a-Hf₀.₅Zr₀.₅O₂ on a-SiO₂, Zr atom (bonded to 6 O at 2.03 to 2.63 Å; 4.4 Å from the defect's centre; 6.0 Å into the amorphous Hf0.5Zr0.5O2 from the interface) at interstitial H (charge +1; 4.6 Å into the amorphous Hf0.5Zr0.5O2 from the interface) in a stack by PBEsol ΔSCF on HSE06 geometries (remark: atoms' shifts narrowly missed their lab check; one small model of the interface) => ΔBE(Zr 3d) vs. the interior mean of defect-free amorphous Hf₀.₅Zr₀.₅O₂ 0.40 eV, initial-state (IS) core-level shift ΔEIS of Zr 3d, with the mean binding energy inside the defect-free amorphous Hf₀.₅Zr₀.₅O₂ taken as zero 0.47 eV, final-state relaxation component of the zirconium 3d photoemission shift from the average line inside the amorphous Hf₀.₅Zr₀.₅O₂ before the defect is introduced -0.07 eV
baddeleyite (ZrO₂), gallium-carbon pair (GaZr–CO), charge -3, on the O site with 4 Zr at 2.15 to 2.27 Å, atom: Zr with 6 O at 2.07 to 2.31 Å and 1 C at 2.18 Å, 2.2 Å from the defect by HSE06 ΔSCF on r²SCAN geometries (remark: such values missed their lab check, which had only other elements) => change in zirconium 3d binding energy from its perfect-crystal value -1.75 eV